Computed values

Calculations on an O atom (bonded to 4 In; 2.50 Å from the defect) at an O vacancy (charge +2; the missing O was bonded to 4 In; nearest metals In at 2.1 Å, In at 2.2 Å, In at 2.5 Å, In at 2.7 Å and In at 3.0 Å) in amorphous In-Ga-Zn oxide (In:Ga:Zn = 10:1:1) with HSE06 on r2SCAN geometries (remark: such values missed their lab check; a learned potential made the glass; includes a lasting rearrangement of the glass) yield a quadrupole coupling C_Q of ¹⁷O of -1.12 MHz.